Simulation summary

| compound | symmetry | system | functional | remark | defect formation enthalpy ΔH<sub>f</sub> [eV] |
|---|---|---|---|---|---|
| Au<sub>3</sub>In<sub>2</sub> | P-3m1 | neutral Vac<sub>Au</sub> center, Wyckoff position 2d (1/3, 2/3, 0.19), Au-rich conditions | r2SCAN | - | 0.44 |
| hexagonal lanthana | P-3m1 | neutral Vac<sub>La</sub> center, La-rich chemical potentials | r2SCAN | - | 12.33 |
| silver indium sulfide | R-3m | neutral Vac<sub>Ag</sub> center, Ag-rich chemical potentials | r2SCAN | - | 0.47 |
| MgNiAl<sub>4</sub> | Pmma | neutral Vac<sub>Al</sub> center, 2f position, fractional coordinates 0.25, 0.5, 0.06, Al-rich chemical potential | r2SCAN | - | 0.99 |
| La<sub>3</sub>BiO<sub>3</sub> | C2/m | neutral Vac<sub>La</sub> center, La-rich chemical potentials, position 4i, (x, y, z) = (0.13, 0, 0.9) | r2SCAN | - | 3.24 |
| Bi<sub>2</sub>O(SO<sub>4</sub>)<sub>2</sub> | P-1 | neutral Vac<sub>Bi</sub> center, Bi-rich chemical potentials, position 2i, (x, y, z) = (0.32, 0.7, 0.63) | r2SCAN | - | 7.14 |
| CaP | P-62m | neutral Ca vacancy, site 3g at 0.64 0 0.5, Ca-rich | r2SCAN | - | 4.10 |
| ZnPt<sub>3</sub>O<sub>6</sub> | Cmmm | neutral Vac<sub>O</sub> center, Wyckoff position 8p (0.21, 0.37, 0), O-rich conditions | r2SCAN | - | 2.52 |
| Cu<sub>2</sub>Cr<sub>3</sub>HfS<sub>8</sub> | Pmna | neutral Vac<sub>S</sub> center, S-rich environment, lattice site 4h, frac. coords 0 0.49 0.75 | r2SCAN | - | 2.11 |
| Ca3Fe2O7 | Cmc21 | neutral O vacancy, site 4a at 0 0.31 0.54, O-rich | r²SCAN+U | - | 0.67 |
| Sn3WO6 | C2/c | neutral Sn vacancy, site 8f at 0.17 0.15 0.88, Sn-rich | r²SCAN+rVV10 | - | 1.99 |
| Nb3Si2 | P4/mbm | neutral Si vacancy, Si-rich | r2SCAN | - | 2.26 |
| L21 Pd<sub>2</sub>HfSn | - | neutral Vac<sub>Sn</sub> center, Sn-rich chemical potentials | r2SCAN | - | 1.96 |
| Sc<sub>3</sub>RhSi<sub>3</sub> | Pnma | neutral Vac<sub>Rh</sub> center, Rh-rich chemical potentials | r2SCAN | - | 3.62 |
| Ag<sub>3</sub>Ga<sub>2</sub>AlSe<sub>6</sub> | I-4 | neutral Vac<sub>Ga</sub> center, 2d position, fractional coordinates 0, 0.5, 0.75, Ga-rich chemical potential | r2SCAN | - | 3.93 |
| Nb4CoSi | P4/mcc | neutral Si vacancy, Si-rich | r2SCAN | - | 3.64 |
| Sr<sub>2</sub>IrO<sub>5</sub> | Pnma | neutral Vac<sub>Sr</sub> center, Wyckoff position 4c at (0.02, 0.25, 0.21), Sr-rich limit | r2SCAN | Another defect let the crystal relax to a form that is 4 meV per atom lower, so the crystal is unstable at 0 K | 8.16 |
| Th<sub>8</sub>Co<sub>3</sub>IrSe<sub>4</sub> | R-3m | neutral Vac<sub>Se</sub> center, 9e (0.5, 0, 0), Se-rich environment | r²SCAN+rVV10 | - | 4.52 |
| Ba3NiRu2O9 | P63/mmc | neutral Ba vacancy, site 4f at 1/3 2/3 0.09, Ba-rich | r²SCAN+U | - | 8.37 |
| CoAs<sub>2</sub>O<sub>6</sub> | P-31m | neutral Vac<sub>As</sub> center, As-rich chemical potentials | r²SCAN+U | - | 10.30 |
| ordered Ga<sub>1.5</sub>Al<sub>0.5</sub>O<sub>3</sub> | P-1 | neutral Vac<sub>O</sub> center, O-rich chemical potentials, position 2i, (x, y, z) = (0.13, 0.99, 0.25) | r2SCAN | - | 4.30 |
| cadmium sulphide | P6<sub>3</sub>mc | neutral Vac<sub>Cd</sub> center, Wyckoff 2b, x = 1/3, y = 2/3, z = 0.25, under cadmium-rich conditions | r²SCAN+rVV10 | - | 4.37 |
| Ir<sub>5</sub>ZnIn<sub>2</sub>B<sub>2</sub> | P4/mbm | neutral Vac<sub>B</sub> center, B-rich chemical potentials | r2SCAN | - | 0.05 |
| Nd<sub>2</sub>BC | C2/m | neutral Vac<sub>C</sub> center, C-rich chemical potentials | r²SCAN+rVV10 | - | 1.59 |
| Pd13Te3 | Fd-3m | neutral Te vacancy, site 16c at 0 0 0, Te-rich | r2SCAN | ends as Pd on Te's site beside a vacancy of Pd | 1.92 |
| L12 scandium trialuminide | - | neutral Vac<sub>Al</sub> center, Al-rich chemical potentials | r2SCAN | - | 1.52 |
| VMoO2 | Pc | neutral O vacancy, site 2a at 0.16 0.24 0.38, O-rich | r²SCAN+U | - | 5.38 |
| 413 MAX phase AlTi<sub>4</sub>N<sub>3</sub> | - | neutral Vac<sub>Al</sub> center, Al-rich chemical potentials | r2SCAN | - | 3.41 |
| LiPmSmZn | P4mm | neutral Li vacancy, Li-rich | r2SCAN | - | 0.76 |
| Pt3Si | C2/m | neutral Pt vacancy, site 4g at 0 0.18 0, Pt-rich | r2SCAN | - | 1.15 |
| Ag<sub>2</sub>RhF<sub>6</sub> | P4<sub>2</sub>/mnm | neutral Vac<sub>Rh</sub> center, Rh-rich chemical potentials | r2SCAN | - | 4.76 |
| ordered Hf<sub>0.875</sub>Zr<sub>0.125</sub>O<sub>2</sub> | I-4m2 | neutral Vac<sub>O</sub> center, O-rich chemical potentials, position 8i, (x, y, z) = (0.25, 0, 0.4) | r2SCAN | - | 6.36 |